- Ba2ZrTiO6 (#123): GGA-PBEsol density 6.213 g/cm³, mean distance to the nearest neighbour 2.169 Å, lattice constant a 4.096 Å, lattice constant c 8.121 Å, mean distance from the Ba site to its 12 nearest neighbours 2.888 Å
- layered hexagonal aluminum nitride, -1.2% uniaxial strain along [0001]: GGA-PBE lattice constant a 3.322 Å, lattice constant c 4.137 Å, density 3.442 g/cm³, mean distance to the nearest neighbour 1.918 Å, shortest distance from N to its first shell of neighbours 1.918 Å, longest distance from N to its first shell of neighbours 2.069 Å; vs measured: unstrained AlN (hexagonal, P63mc): density = 3.2 g/cm³
- HfSSe (#160): GGA-PBE (remark: doubtful: differences from other cells or methods may come from unequal k-meshes, smearings or other settings) elastic constant C44 23.54 GPa
- NbHf3O8 (#10), +1% uniaxial strain along [010]: r²SCAN theoretical band gap 0.00 eV
- Li4VCO6 (#5): GGA-PBEsol (remark: doubtful) mean electron mass 6.00 m_e
- WReS4 (P-6m2), at 2 GPa: LDA density of states within about 0.2 eV of the Fermi level 0.527 states/eV per atom
- Sn2SiGe3 (Imm2): RPBE density of states within about 0.2 eV of the Fermi level 0.041 states/eV per atom
- W2Mo2Se3Te5 (Pm), +1.5% uniaxial strain along [010]: PBE+D3(BJ) longest distance from Se to its first shell of neighbours 2.668 Å, mean transverse strain -0.647 %